According to r²SCAN+rVV10, RbSnTe$_3$ in P-1, #2 has an incompressibility of 15 GPa.

According to DFT-r2SCAN, BaAuGa in P213 has a formation energy of -0.7 eV atom⁻¹.